Computed values

crystal	system	method	remark	vertical transition level relative to the a-Al<sub>2</sub>O<sub>3</sub> valence band maximum, q = +1 → 0 [eV]	lattice relaxation energy following the vertical +1 → 0 transition [eV]	vertical transition level relative to the a-Al<sub>2</sub>O<sub>3</sub> valence band maximum, q = 0 → +1 [eV]	lattice relaxation energy following the vertical 0 → +1 transition [eV]	ΔQ between the relaxed geometries of charge states +1 and 0 [amu^½ Å]
an O vacancy near the interface of amorphous Al2O3 on amorphous SiO2	1.4 Å into the amorphous SiO2 from interface 2, at a site bonded to 1 Al + 1 Si	HSE06 hybrid DFT	one site in one model; a metastable level; not converged with the cell's size; this method missed its lab check; includes rebonding	5.43	3.03	0.05	2.35	25.1